Calculated properties

With HSE06, we obtain for monoclinic As3 Ga3 N1 Sb1 [Pm] a theoretical VBM–CBM gap of 0.00 eV. Calculations on tetragonal YTe (yttrium monotelluride) [P4/nmm] (lattice fixed to that of ScTe) with HSE06 yield a theoretical VBM–CBM gap of 0.00 eV. In the lab, unstrained YTe (Fm-3m) shows a band gap of 0 eV (a metal, no gap). With PBEsol, we obtain for orthorhombic Co5 Gd2 Ir1 Pt4 [Immm] a density of 14.05 g cm⁻³, a mean nearest-neighbour distance of 2.543 Å, an a-axis lattice constant of 4.971 Å, a unit cell dimension b of 8.507 Å, a c lattice constant of 8.838 Å and an average distance d_avg from Ir to the 8 nearest atoms of 2.607 Å. With PBEsol, we obtain for ZrAl2 [P6/mmm] a density of 4.548 g cm⁻³, a mean nearest-neighbour distance of 2.689 Å, an a-axis lattice constant of 4.395 Å, a c lattice constant of 3.169 Å and an Al-site bond length averaged over the 3 nearest neighbours of 2.538 Å. Experiment gives ZrAl2 (C14, MgZn2 type Laves phase, P63/mmc) a density of 4.56 g/cm³ (calculated from X-ray cell). With MACE-MPA-0 (machine-learned potential), we obtain for trigonal As4 Bi4 Cd1 Hg3 [P3m1] (remark: doubtful: it relaxed to a cell whose proportions differ from the given one's by over 8%) a G_VRH of 5.68 GPa, a polycrystalline Young's modulus (Hill) of 15.41 GPa, a C11 of 39.66 GPa, a C12 of 17.70 GPa, a C13 of 14.18 GPa and a C33 of 14.98 GPa. With MS-PBEl, we obtain for tetragonal Ga1 K1 Se2 [I-42d] a volume of 30.6 Å³/atom. Calculations on Sc3S2 [R-3m] with SevenNet-l3i5 (machine-learned potential) yield a bulk modulus B of 95 GPa. With HSE06, we obtain for tetragonal Ag2 Mn1 [P4/nmm] (remark: not the ground state) a density of states within about 0.2 eV of the Fermi energy of 0.343 states/eV per atom and a maximum local spin moment of 4.447 Bohr magnetons. With r2SCAN, we obtain for orthorhombic Au1 In2 Pd3 [Amm2] an e-ph coupling constant of 0.285 and an electron mean free path at 300 K of 13.92 nm. With r²SCAN+D3(BJ), we obtain for WMo3SSe7 [P3m1] a lowest optical-branch frequency at the BZ center (negative for an imaginary mode) of 17.49 1/cm. With revTPSS, we obtain for Cs2N3Br [P4/mbm] a theoretical min. direct gap of 4.309 eV. Calculations on RbGaC2O6 [R-3] with PBEsol yield a theoretical min. direct gap of 4.568 eV. Calculations on orthorhombic Cu1 Ga1 Mg1 Rh1 [Pmmm] with optB86b-vdW yield a volume of 14.0 Å³/atom. With r2SCAN, we obtain for tetragonal Ag1 Au1 Ge1 Se4 Zn1 [I-4] (remark: doubtful: the cell and its end members may not have kept one structure) an energy relative to the composition-weighted average of Ag₂ZnGeSe₄ and Au₂ZnGeSe₄ in their I-4 forms of 0.078 meV atom⁻¹. Calculations on tetragonal Au1 Ni5 [P4/mmm] with r2SCAN yield a heat of formation of 0.10 eV atom⁻¹. Calculations on tetragonal Cl4 H2 Na1 Rb1 [I422] with HSE06+BSE yield a refractive index at λ = 589 nm from the Bethe–Salpeter equation of 1.811. Calculations on tetragonal As2 Ba1 Ca2 O1 Sr1 [I4mm] (lattice fixed to that of BaSrCa₂Sb₂O) with RS-DDH yield a theoretical VBM–CBM gap of 1.80 eV. With HSEsol, we obtain for orthorhombic Al1 In1 Ra1 Te4 [I222] a theoretical min. direct gap of 2.176 eV. With r2SCAN, we obtain for tetragonal Au1 Ir2 Y3 [P4/mmm] an a-axis lattice constant of 3.396 Å, a c lattice constant of 10.91 Å, a density of 11.19 g cm⁻³ and a mean nearest-neighbour distance of 2.977 Å. Calculations on rhombohedral Cr1 Ge1 S2 [R-3m] with HSE06 (remark: not the ground state) yield a heat of formation of -0.50 eV atom⁻¹. With r2SCAN, we obtain for tetragonal Ca1 Ge1 N1 [P4/nmm] (+3% [001] uniaxial strain) a density of states within about 0.2 eV of the Fermi energy of 0.166 states/eV per atom, an E(ε) − E(0) of 11.04 meV atom⁻¹ and a σ (uniaxial, tension positive) of 7.053 GPa. Calculations on tetragonal Ge1 Mg2 Si1 Sr2 [P4mm] (-2.25% [110] uniaxial strain) with r2SCAN yield an average lateral strain of 0.510 %. With MS2, we obtain for trigonal Mg1 Pb2 S1 Se2 [P-3m1] a theoretical min. direct gap of 0.835 eV. Calculations on monoclinic Cu1 Nb6 Ni2 Pt3 [C2/m] with HISS yield a density of states within about 0.4 eV of the Fermi energy of 0.460 states/eV per atom and an energy relative to the composition-weighted average of Nb₂PtNi and Nb₂PtCu in their P4/mmm forms of -0.875 meV atom⁻¹. Calculations on tetragonal Ca1 Ge1 Te2 [P4/mmm] with MS-PBEl yield an electron band mass of 0.10 mₑ. With LDA, we obtain for Au5InP [P4/mmm] a density of states within about 0.2 eV of the Fermi energy of 0.361 states/eV per atom. Calculations on tetragonal Al3 Ge3 Ni4 Ru2 [I4/mmm] with PBEsol yield a S-wave velocity of the polycrystalline material of 2.632 km s⁻¹ and a Debye characteristic temperature from elastic data of 381.2 K. With PET-OMat-S (machine-learned potential), we obtain for tetragonal Fe1 Pt2 Zn1 [P4/mmm] a bulk modulus B of 181 GPa. With RPA@r²SCAN, we obtain for rhombohedral NbB₂ (niobium diboride) [R-3m] a heat of formation of -0.27 eV atom⁻¹. As measured, NbB2 (P6/mmm) has a formation enthalpy of -59 kcal/mol (298 K). With HSE06, we obtain for Au5Pb [R32] a theoretical VBM–CBM gap of 0.00 eV. Calculations on trigonal Ga2 Lu1 Pt2 Sr1 [P-3m1] with PBEsol yield a heat of formation of -0.95 eV atom⁻¹. With PBEsol, we obtain for tetragonal In1 Ni2 Pt3 [P4/mmm] a heat of formation of -0.14 eV atom⁻¹.